{"compound": "CoCuSn₂", "space_group": "No. 164", "method": "MACE-MPA-0 (machine-learned potential)", "G_VRH [GPa]": 36.35, "E_Hill [GPa]": 96.67, "elastic stiffness coefficient c11 [GPa]": 137.7, "elastic stiffness coefficient c12 [GPa]": 81.94, "elastic stiffness coefficient c13 [GPa]": 63.96, "elastic stiffness coefficient c33 [GPa]": 156.1}
{"compound": "PbSn₄Se₅", "space_group": "No. 139", "method": "PET-OMAD-S (machine-learned potential)", "G_VRH [GPa]": 21.96, "E_Hill [GPa]": 57.47, "elastic stiffness coefficient c11 [GPa]": 79.81, "elastic stiffness coefficient c12 [GPa]": 60.08, "elastic stiffness coefficient c13 [GPa]": 10.19, "elastic stiffness coefficient c33 [GPa]": 129.5}
{"compound": "zinc-blende indium phosphide", "space_group": "No. 216", "method": "PBEsol", "G_VRH [GPa]": 32.44, "E_Hill [GPa]": 83.97, "elastic stiffness coefficient c11 [GPa]": 95.99, "elastic stiffness coefficient c12 [GPa]": 54.02, "elastic stiffness coefficient c44 [GPa]": 43.44, "Voigt-Reuss-Hill Poisson ratio ν_VRH": 0.294, "lab value": "shear modulus = 33 GPa, Young's modulus = 92 GPa (zincblende, single crystal, 300 K, any direction within (111) plane, derived from measured elastic constants, ultrasound velocity), C11 = 102.2 GPa (single crystal, 298 K), C12 = 56.1 GPa (zincblende, 300 K), C44 = 45.5 GPa, Poisson's ratio = 0.37 (zincblende, single crystal, 300 K, stress and strain within (111) plane, derived from measured elastic constants, ultrasound velocity)"}
{"compound": "Ga4Al4P3N5", "space_group": "I-42m", "method": "PET-OMat-S (machine-learned potential)", "G_VRH [GPa]": 68.22, "E_Hill [GPa]": 172.9, "largest normal-mode wavenumber at the simulation cell's Brillouin-zone center [cm^-1]": 593.8, "alloy formation enthalpy from the P4̄m2 parent compounds GaAlP₂ and GaAlN₂ [meV/atom]": 196.8}
{"compound": "Li₂LuBiS₄", "space_group": "No. 12", "method": "PET-MAD-S 1.6 (machine-learned potential)", "G_VRH [GPa]": 29.48, "E_Hill [GPa]": 73.21, "Voigt-Reuss-Hill Poisson ratio ν_VRH": 0.242, "polycrystalline P-wave velocity [km/s]": 4.021, "speed of sound (shear waves, polycrystal) [km/s]": 2.347, "elastic-constant Debye temperature TD [K]": 283.6}
{"compound": "IrPd₂Ni₃Si₃", "space_group": "No. 38", "method": "PET-OMat-S (machine-learned potential)", "G_VRH [GPa]": 69.06, "E_Hill [GPa]": 185.3, "largest normal-mode wavenumber at the simulation cell's Brillouin-zone center [cm^-1]": 382.3, "alloy formation enthalpy from the P6̄2m parent compounds PdNiSi and IrNiSi [meV/atom]": -9.962, "Voigt-Reuss-Hill Poisson ratio ν_VRH": 0.342, "polycrystalline P-wave velocity [km/s]": 5.442}
{"compound": "Bi₄O₄TeSe", "space_group": "No. 65", "method": "MACE-MPA-0 (machine-learned potential)", "G_VRH [GPa]": 23.75, "E_Hill [GPa]": 65.25, "largest normal-mode wavenumber at the simulation cell's Brillouin-zone center [cm^-1]": 454.5, "alloy formation enthalpy from the I4/mmm parent compounds Bi₂O₂Se and Bi₂O₂Te [meV/atom]": 8.690}
{"compound": "MgCuCr₄Se₈", "space_group": "No. 216", "method": "PET-OMat-S (machine-learned potential)", "G_VRH [GPa]": 25.44, "E_Hill [GPa]": 67.83, "largest normal-mode wavenumber at the simulation cell's Brillouin-zone center [cm^-1]": 312.9, "alloy formation enthalpy from the I41/amd parent compounds CuCr₂Se₄ and MgCr₂Se₄ [meV/atom]": 5.269, "Voigt-Reuss-Hill Poisson ratio ν_VRH": 0.333, "polycrystalline P-wave velocity [km/s]": 4.426}
{"compound": "Ga2AlBN2P2", "space_group": "Pm", "method": "PET-OMat-S (machine-learned potential)", "G_VRH [GPa]": 80.23, "E_Hill [GPa]": 197.7, "largest normal-mode wavenumber at the simulation cell's Brillouin-zone center [cm^-1]": 820.3, "alloy formation enthalpy from the Pmn21 parent compounds GaAlNP and GaBNP [meV/atom]": 61.56, "Voigt-Reuss-Hill Poisson ratio ν_VRH": 0.232, "calculated Vickers hardness (empirical relation) [GPa]": 12.12}
{"compound": "ordered In₂Te₂.₅S₀.₅", "space_group": "No. 8", "method": "PBEsol", "G_VRH [GPa]": 12.23, "E_Hill [GPa]": 30.90, "largest normal-mode wavenumber at the simulation cell's Brillouin-zone center [cm^-1]": 317.5, "alloy formation enthalpy from the Imm2 parent compounds In₂S₃ and In₂Te₃ [meV/atom]": 9.904, "Voigt-Reuss-Hill Poisson ratio ν_VRH": 0.263, "polycrystalline P-wave velocity [km/s]": 2.624}
{"compound": "Ti₂N₂O", "space_group": "No. 36", "method": "PBE", "G_VRH [GPa]": 29.59, "E_Hill [GPa]": 80.85, "Voigt-Reuss-Hill Poisson ratio ν_VRH": 0.366, "polycrystalline P-wave velocity [km/s]": 7.097, "speed of sound (shear waves, polycrystal) [km/s]": 3.260}
{"compound": "SnAl₂GeO₆", "space_group": "No. 146", "method": "SevenNet-0 (machine-learned potential)", "G_VRH [GPa]": 64.55, "E_Hill [GPa]": 170.4, "elastic stiffness coefficient c11 [GPa]": 280.9, "elastic stiffness coefficient c12 [GPa]": 129.1, "elastic stiffness coefficient c13 [GPa]": 88.08, "elastic stiffness coefficient c33 [GPa]": 255.6}
{"compound": "AlGa5P3As3", "space_group": "Cm", "method": "PET-MAD-S 1.6 (machine-learned potential)", "G_VRH [GPa]": 44.04, "E_Hill [GPa]": 109.6, "largest normal-mode wavenumber at the simulation cell's Brillouin-zone center [cm^-1]": 411.9, "alloy formation enthalpy from the R3m parent compounds Al₂PAs and Ga₂PAs [meV/atom]": 3.944, "Voigt-Reuss-Hill Poisson ratio ν_VRH": 0.245, "calculated Vickers hardness (empirical relation) [GPa]": 6.650}
{"compound": "GeC₇", "space_group": "No. 215", "method": "GFN1-xTB (tight binding)", "G_VRH [GPa]": 280.7, "E_Hill [GPa]": 676.9, "ΔE_mix vs. Fd3̄m Ge and Fd3̄m C [meV/atom]": 960.4, "Voigt-Reuss-Hill Poisson ratio ν_VRH": 0.206, "calculated Vickers hardness (empirical relation) [GPa]": 42.38, "polycrystalline P-wave velocity [km/s]": 12.89}
{"compound": "WMoSe₂S₂", "space_group": "No. 156", "method": "PBE+D3(BJ)", "G_VRH [GPa]": 46.04, "E_Hill [GPa]": 110.4, "alloy formation enthalpy from the P6̄m2 parent compounds WMoSe₄ and WMoS₄ [meV/atom]": 4.854, "Voigt-Reuss-Hill Poisson ratio ν_VRH": 0.199}
{"compound": "Cd₃Hg₃S₃TeSe₂", "space_group": "No. 157", "method": "PBEsol", "remark": "doubtful", "G_VRH [GPa]": 13.06, "E_Hill [GPa]": 36.18, "Voigt-Reuss-Hill Poisson ratio ν_VRH": 0.386, "polycrystalline P-wave velocity [km/s]": 3.264, "speed of sound (shear waves, polycrystal) [km/s]": 1.408, "elastic-constant Debye temperature TD [K]": 156.4}
{"compound": "hexagonal diamond Si", "space_group": "P63/mmc", "method": "PET-OMat-S (machine-learned potential)", "G_VRH [GPa]": 63.37, "E_Hill [GPa]": 154.6, "elastic stiffness coefficient c11 [GPa]": 185.1, "elastic stiffness coefficient c12 [GPa]": 55.94, "elastic stiffness coefficient c13 [GPa]": 36.81, "elastic stiffness coefficient c33 [GPa]": 198.1, "lab value": "Si (Fd-3m): shear modulus = 66.2 GPa, Young's modulus = 162 GPa"}
{"compound": "HfGeZrTiO₈", "space_group": "No. 3", "method": "SevenNet-l3i5 (machine-learned potential)", "G_VRH [GPa]": 44.54, "E_Hill [GPa]": 123.2, "largest normal-mode wavenumber at the simulation cell's Brillouin-zone center [cm^-1]": 796.0, "alloy formation enthalpy from the C222 parent compounds Hf₂ZrTiO₈ and Ge₂ZrTiO₈ [meV/atom]": -1.176, "Voigt-Reuss-Hill Poisson ratio ν_VRH": 0.384, "polycrystalline P-wave velocity [km/s]": 6.505}
{"compound": "PbCdTe₂", "space_group": "No. 166", "method": "PET-OMAD-S (machine-learned potential)", "G_VRH [GPa]": 19.33, "E_Hill [GPa]": 50.81, "elastic stiffness coefficient c11 [GPa]": 70.12, "elastic stiffness coefficient c12 [GPa]": 32.37, "elastic stiffness coefficient c13 [GPa]": 35.11, "elastic stiffness coefficient c33 [GPa]": 64.95}
{"compound": "CsRb₂TaO₈", "space_group": "No. 121", "method": "MACE-MPA-0 (machine-learned potential)", "G_VRH [GPa]": 17.13, "E_Hill [GPa]": 44.84, "elastic stiffness coefficient c11 [GPa]": 69.24, "elastic stiffness coefficient c12 [GPa]": 34.30, "elastic stiffness coefficient c13 [GPa]": 22.90, "elastic stiffness coefficient c33 [GPa]": 57.68}
{"compound": "Ag₂AlGaTe₄", "space_group": "No. 82", "method": "WC", "G_VRH [GPa]": 15.49, "E_Hill [GPa]": 42.29, "largest normal-mode wavenumber at the simulation cell's Brillouin-zone center [cm^-1]": 306.0, "alloy formation enthalpy from the I4̄2d parent compounds AgGaTe₂ and AgAlTe₂ [meV/atom]": 1.305, "Voigt-Reuss-Hill Poisson ratio ν_VRH": 0.365, "polycrystalline P-wave velocity [km/s]": 3.589}
{"compound": "CaZn₂Cu₃", "space_group": "No. 65", "method": "PET-MAD-S 1.6 (machine-learned potential)", "G_VRH [GPa]": 38.42, "E_Hill [GPa]": 99.74, "largest normal-mode wavenumber at the simulation cell's Brillouin-zone center [cm^-1]": 240.5, "alloy formation enthalpy from the P6/mmm parent compounds CaZn₅ and CaCu₅ [meV/atom]": -37.83, "Voigt-Reuss-Hill Poisson ratio ν_VRH": 0.298, "polycrystalline P-wave velocity [km/s]": 4.556}
{"compound": "Ta₅Nb₃C₂N₂", "space_group": "No. 6", "method": "PET-OMat-S (machine-learned potential)", "G_VRH [GPa]": 99.97, "E_Hill [GPa]": 262.3, "largest normal-mode wavenumber at the simulation cell's Brillouin-zone center [cm^-1]": 656.1, "alloy formation enthalpy from the P21/m parent compounds Nb₄CN and Ta₄CN [meV/atom]": -3.424, "Voigt-Reuss-Hill Poisson ratio ν_VRH": 0.312, "polycrystalline P-wave velocity [km/s]": 5.452}
{"compound": "boron thiophosphate", "space_group": "No. 82", "method": "MACE-MPA-0 (machine-learned potential)", "G_VRH [GPa]": 21.78, "E_Hill [GPa]": 54.15, "elastic stiffness coefficient c11 [GPa]": 67.65, "elastic stiffness coefficient c12 [GPa]": 6.39, "elastic stiffness coefficient c13 [GPa]": 27.96, "elastic stiffness coefficient c33 [GPa]": 57.70}
{"compound": "Nb2Br7Cl", "space_group": "Cm", "method": "PBE+D3(BJ)", "G_VRH [GPa]": 8.64, "E_Hill [GPa]": 21.93, "largest normal-mode wavenumber at the simulation cell's Brillouin-zone center [cm^-1]": 290.8, "alloy formation enthalpy from the C2/m parent compounds NbCl₄ and NbBr₄ [meV/atom]": 5.981}
{"compound": "CoCu4", "space_group": "C2/m", "method": "MEAM (force field)", "G_VRH [GPa]": 55.11, "E_Hill [GPa]": 148.0, "Voigt-Reuss-Hill Poisson ratio ν_VRH": 0.343, "polycrystalline P-wave velocity [km/s]": 5.104, "speed of sound (shear waves, polycrystal) [km/s]": 2.497, "elastic-constant Debye temperature TD [K]": 367.1}
{"compound": "Cd₅HgS₃Se₃", "space_group": "No. 6", "method": "Stillinger-Weber (force field)", "G_VRH [GPa]": 33.09, "E_Hill [GPa]": 83.39, "largest normal-mode wavenumber at the simulation cell's Brillouin-zone center [cm^-1]": 363.2, "Voigt-Reuss-Hill Poisson ratio ν_VRH": 0.260, "polycrystalline P-wave velocity [km/s]": 4.205, "speed of sound (shear waves, polycrystal) [km/s]": 2.395}
{"compound": "Zn₂CdHgSe₄", "space_group": "No. 111", "method": "PET-OMAD-S+D3(BJ) (machine-learned potential)", "G_VRH [GPa]": 19.97, "E_Hill [GPa]": 54.11, "largest normal-mode wavenumber at the simulation cell's Brillouin-zone center [cm^-1]": 217.6, "alloy formation enthalpy from the P4̄3m parent compounds Zn₃CdSe₄ and CdHg₃Se₄ [meV/atom]": 3.603, "Voigt-Reuss-Hill Poisson ratio ν_VRH": 0.355, "polycrystalline P-wave velocity [km/s]": 3.709}
{"compound": "ordered W₀.₅Mo₀.₅Si₂", "space_group": "No. 11", "method": "PET-OMAD-S (machine-learned potential)", "G_VRH [GPa]": 164.0, "E_Hill [GPa]": 389.8, "Voigt-Reuss-Hill Poisson ratio ν_VRH": 0.189}
{"compound": "In₆AlGaN₈", "space_group": "No. 8", "method": "GFN1-xTB (tight binding)", "G_VRH [GPa]": 32.71, "E_Hill [GPa]": 86.52, "largest normal-mode wavenumber at the simulation cell's Brillouin-zone center [cm^-1]": 471.1, "alloy formation enthalpy from the Cm parent compounds In₃GaN₄ and In₃AlN₄ [meV/atom]": -5.434, "Voigt-Reuss-Hill Poisson ratio ν_VRH": 0.323, "calculated Vickers hardness (empirical relation) [GPa]": 4.939}
{"compound": "CoPdSi₂", "space_group": "No. 4", "method": "SevenNet-0 (machine-learned potential)", "G_VRH [GPa]": 40.86, "E_Hill [GPa]": 114.0}
{"compound": "Hf2SSe3", "space_group": "Pm", "method": "MACE-MPA-0+D3(BJ) (machine-learned potential)", "G_VRH [GPa]": 27.25, "E_Hill [GPa]": 65.40, "Voigt-Reuss-Hill Poisson ratio ν_VRH": 0.200}